Computed values

crystal; symmetry; functional; formation enthalpy [eV per atom]
trigonal Li1 O1 Tl1; P3m1; DFT (r2SCAN); -1.21
orthorhombic P2 S6 Ti1; Fdd2; DFT (r2SCAN); -0.70
tetragonal Br2 Cs2 O1 Rb2; I4/mmm; r2SCAN+rVV10; -1.67
Cs2BiIO6; Fm-3m; r2SCAN+rVV10; -1.14
Tl2ScCrF6; I4/mmm; r2SCAN+U; -2.77
trigonal Au3 Se2 Tl1; P-3m1; vdW-DF-cx; -0.04
tetragonal O4 Pa1 Rb1 Sr1; I4mm; DFT (r2SCAN); -3.18
NaTlCl2; Fd-3m; r2SCAN+rVV10; -1.64
quaternary Heusler MnCoRhSn; F-43m; DFT (r2SCAN); -0.37
triclinic Co2 Cs1 Mg1 O6; P-1; DFT (r2SCAN); -1.51
Mn6Pt9Cu2Ga2; P4mm; DFT (r2SCAN); -0.61
tetragonal K1 Mg1 Sb1; P4/nmm; hybrid DFT (HSE06); -0.69